Calculated properties

orthorhombic YPb2 (Cmcm, no. 63), r2SCAN-relaxed structure, c < a < b by r²SCAN + Boltzmann transport with a constant relaxation time (remark: this method missed its lab check on Hall coefficients for a constant mean free path; a component's sign depends on the scattering that is assumed) => ordinary RH at 295 K (H ∥ a, low-field limit, negative if electron-like) -0.960 ×10⁻¹⁰ m³/C, ordinary Hall effect (OHE) coefficient in a weak b-axis magnetic field at 295 K (negative for electrons) -1.92 ×10⁻¹⁰ m³/C, low-field ordinary RH (295 K, H ∥ c) -2.82 ×10⁻¹⁰ m³/C, direction-averaged ordinary low-field Hall coefficient RH at 295 K (negative for electrons) -1.90 ×10⁻¹⁰ m³/C
Si-terminated fluorite CoSi2(111) / 4 atomic planes of bcc Mo(110) / Si-terminated fluorite CoSi2(111) junction, bottom/middle/top, surface cell ratio 8:15:8, ε_max = 3%, in-plane rotation of close-packed rows between adjacent crystals 5° (lower interface), 5° (upper interface), leads co-oriented by r²SCAN + Landauer transport (remark: this method missed its lab check on sharp joins of pure metals; an idealized interface) => RA product 2.65 fΩ m², average probability of electron reflection 68.4 %, area-normalised Landauer conductance, G/A 0.2576 ×10¹⁵ S/m²